compound, space group, case, method, remark, result
orthorhombic In₂Al, Fddd, "neutral aluminum interstitial (Alᵢ), cell size N_atoms = 36", DFT-r2SCAN, -, displacement d_max of the most displaced host atom 1.020 Å
orthorhombic Lu₂ZrO₅, Cmcm, -, SevenNet-l3i5 (machine-learned potential), -, bulk elastic modulus 150 GPa
MgMnGe, P4/nmm, "(100) surface, 9.6 Å film", DFT-PBEsol, -, surface formation energy 1.54 J/m2
orthorhombic La₂Rh₃PdGa₄, C222, -, DFT-PBEsol, "doubtful: the k-mesh, or the interpolation on it, may be too coarse", cell length a 5.995 Å; length of lattice vector b 6.009 Å
tetragonal VO₂ (vanadium(IV) oxide), I4/m, "(100) face, film thickness 5.0 Å", DFT-r2SCAN, -, electronic DOS in a window of about ±0.2 eV centered on the Fermi energy 0.222 states/eV per atom; spin polarization P close to the Fermi level 100 %; maximum local spin moment 1.212 μB
Mg2CdY3PtCu2, Amm2, -, DFT-r2SCAN, -, formation energy from the elements -0.49 eV atom⁻¹
Pb4SeTe3, C2/m, "neutral Se vacancy, 48-atom cell, from the pure elements", BEEF-vdW, doubtful: it includes the strain energy of another functional's geometry, formation energy E_f 2.25 eV
orthorhombic CaZnO₂, Pnma, -, DFT (LDA), -, conduction-band effective mass 0.33 m₀
rhombohedral Ti₂V₂C₃N, R3̄m, -, DFT-r2SCAN, -, cell length a 2.980 Å; c 29.12 Å
monoclinic Pt₈PdAl₂, C2/m, -, PET-MAD-S 1.6 (machine-learned potential), -, formation energy from the elements -0.50 eV atom⁻¹
MoVC2, -, "(10-10) film, about 10 Å thick", DFT-HSE06, -, WF 4.61 eV
rhombohedral SrBi₂O₄, R3̄m, "2D form, 2 layers thick", rev-vdW-DF2, -, cleavage energy 0.30 J/m2
cubic UAgCu₄, F4̄3m, "tantalum-on-uranium substitution (Ta_U), substituted fraction x = 1/4", DFT-PBEsol, not the ground state, cell length a 6.975 Å; mean distance between the dopant and its 16 nearest neighbours 2.866 Å; change in average atomic volume -2.490 %
FeAu₄, -, "(101)-oriented slab, approx. thickness: 8 Å, orientation: {551} (parent cubic basis), substitution: Hg for outermost Au", DFT-HSE06, -, electronic DOS in a window of about ±0.2 eV centered on the Fermi energy 0.273 states/eV per atom; spin polarization P close to the Fermi level -18.10 %; maximum local spin moment 3.394 μB
cubic LaPd₄Hg, F4̄3m, -, PBEsol+SOC, doubtful: it includes the strain energy of another functional's geometry, formation energy from the elements -0.64 eV atom⁻¹
tetragonal Ti₉ZnIn₂, P4/mmm, "neutral zinc-on-titanium antisite (Zn_Ti) (site 2 of 4), vs. pure elements, 24 atoms/cell", PET-OMAD-S (machine-learned potential), -, formation energy E_f 0.10 eV
tetragonal Ba₄Mg₅La, P4/mmm, -, DFT-r2SCAN, -, cell length a 4.279 Å; c 21.65 Å
Rh2NiInC, P4/mmm, -, DFT-r2SCAN, -, bulk elastic modulus 223 GPa
rhombohedral SrIn₂SnO₆, R3, "rubidium-on-strontium substitution (Rb_Sr), substituted fraction x = 1/4", DFT-HSE06, doubtful: it includes the strain energy of another functional's geometry, energy of substitution 6.18 eV
tetragonal Mg₄Pd₅Cu, P4/mmm, "(101) face, film thickness 12.3 Å", DFT-HSE06, -, WF 3.64 eV
Zr3S2Se4, -, "Bi substituting for Se (site 1 of 2) in a sheet, 1 in 12", DFT-r2SCAN, doubtful, WF 5.48 eV
tetragonal Sc₅SiSe₄, I4/m, -, PET-OMAD-S (machine-learned potential), -, bulk elastic modulus 82 GPa
GaP (gallium monophosphide), -, "chromium-on-gallium substitution (Cr_Ga), substituted fraction x = 1/27", HLE16, -, total magnetic moment per cell 3 μB; maximum local spin moment 3.711 μB
rhombohedral Tl₂MnSnCl₆, R3̄, "(112̄0) face, film thickness 3.7 Å", PBEsol+SOC, not the ground state; doubtful: it includes the strain energy of another functional's geometry, surface formation energy 0.22 J/m2
monoclinic YAgSnTe₃, P2₁/m, "(010) face, film thickness 8.5 Å", DFT-PBEsol, -, E_vac − E_VBM 5.02 eV
orthorhombic La₃YSb₄, Cmmm, "neutral interstitial oxygen atom (Oᵢ), vs. pure elements, 32 atoms/cell", DFT-PBEsol, -, formation energy E_f -2.64 eV
orthorhombic Al₃PAs₂, Imm2, "(010) face, film thickness 6.0 Å", PBE0@PBE, -, electron affinity χ 4.52 eV
monoclinic MgAg₅Ga₆, C2/m, -, PET-OMAD-S (machine-learned potential), -, formation energy from the elements -0.06 eV atom⁻¹
tetragonal CdIn₂GeN₄, I4̄2m, "neutral cadmium vacancy (V_Cd), cell size N_atoms = 32", DFT-PBEsol, -, total magnetic moment per cell 2 μB; maximum local spin moment 0.338 μB
tetragonal La₂Cu₃ZnAl₄, P4̄m2, "neutral zinc-on-copper antisite (Zn_Cu) (4-fold site), cell size N_atoms = 30", DFT-HSE06, -, electronic DOS in a window of about ±0.4 eV centered on the Fermi energy 0.429 states/eV per atom
SrScHfPt2, I-4m2, "(100) surface, 9.1 Å film", rev-vdW-DF2, -, WF 3.51 eV
monoclinic Mg₂CuF₈, C2/m, -, DFT-PBEsol, -, net magnetization 0.09 μ_B/atom